Pt3Pd4Ge4 (P3m1) by vdW-DF3-opt2 → N(E) within ~0.4 eV of EF 0.299 states/eV per atom
Rb2MnFeC6N6 (Fm-3m) by GGA-PBEsol → N(E) within ~0.4 eV of EF 0.265 states/eV per atom, spin polarisation of the electronic states near the Fermi level -91.11 %, modulus of rigidity (Hill average) 27.71 GPa, VRH-averaged elastic modulus E 75.43 GPa, c11 244.1 GPa, c12 13.76 GPa
Ni3Ti-type TiPt3, under biaxial strain of +1% in the (0001) plane by r2SCAN-L (remark: doubtful: the average over energy may be far from the value at the Fermi level itself, and can even change the other way) → N(E) within ~0.4 eV of EF 0.585 states/eV per atom
PuSn2 (Cmmm) by PBEsol+SOC → N(E) within ~0.4 eV of EF 1.893 states/eV per atom, highest spin magnetic moment among all atomic sites 4.841 μ_B, maximum absolute local orbital moment 2.328 μ_B